Formula; Space group; System; Functional; Remark; Result
hexagonal SrPd₅; P6/mmm; r2SCAN structure; r²SCAN+SOC + Boltzmann transport with a constant mean free path; "the same calculation in r2SCAN missed its lab check; the mean Hall coefficient's sign depends on the scattering that is assumed"; "295 K ordinary Hall coeff. (low field, B along a, − for electrons, + for holes) 0.293 ×10⁻¹⁰ m³/C; low-field ordinary RH (295 K, H ∥ c) 2.28 ×10⁻¹⁰ m³/C; orientationally averaged weak-field ordinary Hall coefficient at 295 K 0.956 ×10⁻¹⁰ m³/C"
alpha-Al2O3; R-3c; Ge on Al's site next to interstitial H, in its lowest form at each charge; HSE06; "the supercell may bias an open shell's anisotropy; not checked against measurements"; "strain derivative of the defect formation energy, dE_f/dε, for biaxial tension in the (001) plane, q = -1, EF at the VBM -465 meV/%; ∂E_form/∂ε for [100] uniaxial loading with free lateral relaxation, tensile strain positive, charge -1, Fermi energy at the VBM -163 meV/%"
bare Mo(110); -; "S atom (in C4H4S; bonded to C, and to 2 Mo of the surface) of reacted thiophene (rearranged), coverage 0.89 per nm²"; RPBE ΔSCF on r²SCAN+rVV10 geometries; "its lab check passed, but had no case like this; other products may be lower"; EB(S 2p3/2) (EF = 0, calibrated to one experimental line) 162.41 eV
BBB* → B2* + B* on Ni/Si-terminated NiSi(111); -; -; harmonic transition-state theory on r²SCAN+rVV10//rev-vdW-DF2; "the same calculation in rev-vdW-DF2 missed its lab check on barriers; the saddle has no imaginary mode on a rigid slab; the barrier may be too low, as DFT didn't follow the whole path"; log10 of the site-normalized backward rate constant in s⁻¹ at unit coverages, 300 °C 3.2
P42/nmc-phase Hf₀.₅Zr₀.₅O₂ whose cation sites are 12.5% Sc and whose O sites are 3.12% vacant, the vacancies compensating the dopant; -; clamped to the polar phase's (001) plane at -2% biaxial strain, in its own lowest orientation, one quasi-random Hf14Zr14Sc4O62 cell; r²SCAN+rVV10; not checked against measurements; "shortest lattice parameter of the pseudocubic cell 4.943 angstrom; median of the three pseudocubic lattice parameters 5.111 angstrom; length of the longest pseudocubic cell edge 5.156 angstrom"
regular Zn-O bond near the a-Al₂O₃/a-InGaZn₄O₇ interface; -; 0.2 Å into the amorphous Al2O3 from interface 1, total charge 0, reaction: Zn-O + H2 → Zn-H + H-O; HSE06; "one path at one site in one model; not checked against measurements"; "initial-state energy on the reaction path, measured from the bare neutral site and isolated H₂ 0.73 eV; apparent activation energy relative to the separated neutral site and gas-phase H₂ 2.31 eV; relative energy of the final state (zero: separated neutral site and H₂ gas molecule) 1.97 eV"
Fe; Im-3m; N trapped at a vacancy, ferromagnetic, N next to 5 Fe; RPBE; -; "closest N-Fe contact 1.81 angstrom; N–vacancy distance (vacancy on the nearest ideal Fe site) 1.31 angstrom"
gas-phase dissociative electron attachment e⁻ + ZnMe(SiCl3) → ZnMe⁻ + SiCl3; -; -; PBE0-D3(BJ)//ωB97X-D3(BJ); not checked against measurements; 0 K thermochemical threshold energy 2.24 eV
H_i close to the Ge(001)–GeO₂ boundary; -; 0.8 Å into the amorphous GeO2 from interface 1, bonded to 1 O at charge +1, bonded to 1 O at charge -1; HISS; "one site in one model; one charge is only metastable; the H stays a proton, with its electrons on the stack's own atoms; the same calculation in HSE06 missed its lab check"; E(+1/0) − EV, with EV of Ge 1.21 eV
bare tungsten(110); -; "tetrakis(dimethylamido)hafnium adsorbed on a full inhibitor layer of ethanol (bound by EtOH → C2H5O* + ½ H2; 6.7 per nm²), less one molecule per cell,, 1.48 nm² cell"; rev-vdW-DF2//r²SCAN+rVV10; "not checked against measurements; its electronic state is in doubt; the reference layer relaxed to a lower form"; adsorption energy for molecular (undissociated) adsorption, negative if favorable -0.57 eV
formation of [SbF₆]⁻ and H₂O from [SbF₅(OH)]⁻ and HF in aqueous media; -; -; ωB97M-V/SMD//B3LYP-D4 with 12 explicit outer waters plus a DLPNO-CCSD(T) correction found without them; not checked against measurements, and ωB97M-V/SMD's mean absolute error on binding constants is 1.8 log units; log Keq at 25 °C -1.9
gas-phase reaction RuCpEt(CO)2 + SiH4 → RuCpH(CO)2 + SiH3Et; -; -; transition-state theory on ωB97M-V; "not checked against measurements; the program warned about an electronic state; oxidative addition wasn't searched"; "log10 of the pseudo-first-order rate constant in s⁻¹ at 100 Pa of co-reactant and 200 °C -31.0; log10 of the pseudo-first-order rate constant in s⁻¹ at 100 Pa of co-reactant and 300 °C -25.1; log10 of the pseudo-first-order rate constant in s⁻¹ at 100 Pa of co-reactant and 400 °C -21.0"
(100) face of bare copper; -; ordered monolayer of the phosphonic acid C8H19O3P (R-PO(OH)2 → RPO3* + H2, R = octyl), 5.26 molecules per nm², 2 per cell; rev-vdW-DF2; "this kind of calculation missed its lab check; such changes were mostly too negative"; work-function modification Δϕ due to the coating 0.32 eV
hexagonal barium titanium selenide (BaTiSe₃); P6₃/mmc; r2SCAN structure; PBEsol; without dispersion, so weakly bound layers or chains may lie too far apart; "ρλ along the a axis at constant λ 99.0 ×10⁻¹⁶ Ω m²; c-axis ρ₀λ figure of merit in the constant-mean-free-path approximation 29.9 ×10⁻¹⁶ Ω m²; ρλ product (constant mean free path, from the direction-averaged conductivity) 55.9 ×10⁻¹⁶ Ω m²"
the gas-phase addition MoO2Cl2 + SiH2Cl2 → MoO(SiH2ClO)Cl3; -; -; r²SCAN-D4//ωB97X-D3(BJ); not checked against measurements; Δ‡H at 298 K (singlet PES, referenced to separated reactants) 63.4 kJ mol⁻¹
bare Si(100), with buckled dimers (p(2×2)); -; "Si atom (in F3Si; bonded to 3 F, and to Si of the surface) of reacted SiF4 (split into F3Si (on Si) and F (on Si)), coverage 0.85 per nm²"; r²SCAN on r²SCAN+rVV10 geometries; other products may be lower; "ground-state QTAIM charge of Si 2.11 e; q_Bader(Si) with the core hole (hole charge included) 2.17 e; number of electrons gained by the adsorbate on core-hole formation from Bader analysis, which overestimates the charge transfer 0.57"